MnAgCuAl (F-43m, no. 216), biaxially strained by -2% in the (001) plane
functional: mBEEF
magnetic moment per atom: 0.99 μB per atom

LaMnSbO6 (P312, no. 149), biaxially strained by -2% in the (0001) plane
functional: mBEEF
magnetic moment per atom: 0.33 μB per atom

CrRuP (Pnma)
functional: WC
magnetic moment per atom: 0.00 μB per atom

Nb3Fe2Ni (I4/mmm, no. 139), lattice fixed to that of Hf3Fe2Ni
functional: DFT-PBEsol
magnetic moment per atom: 0.31 μB per atom

ZrVSnS6 (P3m1, no. 156)
functional: r²SCAN+rVV10
magnetic moment per atom: 0.11 μB per atom

Y6Co4AgAu (I4/mmm, no. 139)
functional: DFT-PBEsol
magnetic moment per atom: 0.13 μB per atom

Fe2Co2Ga (R-3m, no. 166)
functional: DFT-HSE06
magnetic moment per atom: 1.82 μB per atom

MnO (Cm, no. 8)
functional: B1WC
magnetic moment per atom: 0.00 μB per atom

FeGaO4 (P21/c, no. 14), lattice fixed to that of RuGaO4
functional: DFT-PBEsol
magnetic moment per atom: 0.50 μB per atom

HfNi7 (P-6m2, no. 187), applied [1-100]–[0001] shear of +3.6%
functional: vdW-DF2
magnetic moment per atom: 0.09 μB per atom

Ca2FePbO6 (I4/m, no. 87), lattice fixed to that of Sr2FePbO6
functional: DFT (LDA)
magnetic moment per atom: 0.28 μB per atom

BaLa2FeS5 (I4/mcm), spins alternating (101) planes
functional: WC
magnetic moment per atom: 0.00 μB per atom

WV2S2Se4 (P3m1, no. 156), ferromagnetic order
functional: HSE12
magnetic moment per atom: 0.22 μB per atom

Co6PdNi (Pmm2, no. 25)
functional: DFT (LDA)
magnetic moment per atom: 1.34 μB per atom

Co3AlS4 (I-42m)
functional: BLYP
magnetic moment per atom: 0.83 μB per atom

Sr4CrFeO6 (C2/m, no. 12), uniaxial [001] strain of -1.6%
functional: DFT-HSE06
magnetic moment per atom: 0.17 μB per atom

Y2Mn3OsSi4 (P-4m2)
functional: PBEsol+SOC
magnetic moment per atom: 0.59 μB per atom

Fe2Au6Cu (C2/m, no. 12)
functional: mBEEF
magnetic moment per atom: 0.75 μB per atom

Ca2CoO3 (C2/m, no. 12)
functional: DFT (LDA)
remark: not the ground state
magnetic moment per atom: 0.00 μB per atom

Hf5MoCo4 (P4/mmm, no. 123), applied [100]–[001] shear of +4.5%
functional: v2-sregTM
magnetic moment per atom: 0.33 μB per atom

MnNi7 (Fm-3m, no. 225), 16 GPa
functional: DFT-r2SCAN
magnetic moment per atom: 1.01 μB per atom

ordered MnGa0.25Al0.75 (Pmmm, no. 47), ferromagnetic order
functional: DFT (LDA)
magnetic moment per atom: 1.17 μB per atom

K3MoSe4 (I-43m, no. 217)
functional: DFT-r2SCAN
magnetic moment per atom: 0.12 μB per atom

NbCu7 (Fm-3m, no. 225), (001) in-plane biaxial strain of +1.6%, no out-of-plane cell relaxation
functional: DFT-r2SCAN
remark: doubtful
magnetic moment per atom: 0.23 μB per atom

UPdBi2 (P4/nmm, no. 129)
functional: DFT-PBEsol
magnetic moment per atom: 0.00 μB per atom

LiOsAs2O6 (R3, no. 146)
functional: AM05
remark: doubtful: the smearing may have much effect on the result
magnetic moment per atom: 0.29 μB per atom

HfVSn2S8 (P3m1, no. 156), antiferromagnetic order between adjacent (10-10) planes
functional: HSE06+D3(BJ)
magnetic moment per atom: 0.00 μB per atom

FeRh4In5 (P4/mmm, no. 123), lattice fixed to that of FeCo4In5
functional: TM
remark: doubtful
magnetic moment per atom: 0.19 μB per atom

VSnS3Se (Ima2, no. 46), (001) in-plane biaxial strain of +2%, no out-of-plane cell relaxation
functional: DFT-HSE06
remark: doubtful: the cells may be in different spin or electronic states, so their differences needn't come from the stated change
magnetic moment per atom: 0.19 μB per atom

FeCo8 (I4/mmm, no. 139), uniaxial [110] strain of +2%
functional: DFT-HSE06
magnetic moment per atom: 1.98 μB per atom

NiRuF6 (P312, no. 149), -3% axial strain along [1-100] at fixed cross-section
functional: AM05
magnetic moment per atom: 0.50 μB per atom

Ir3Co4 (Immm, no. 71), 9 GPa
functional: PBEsol+SOC
magnetic moment per atom: 0.51 μB per atom